First-principles data

Crystal, Symmetry, Case, Method, Remark, Density of states within about 0.4 eV of the Fermi level [states/eV per atom]
Gd3InO, "P-4m2, No. 115", -, DFT-PBEsol, doubtful, 1.347
Pt8B3C, "P422, No. 89", fixed Fe8B3C cell, OFR2, -, 0.352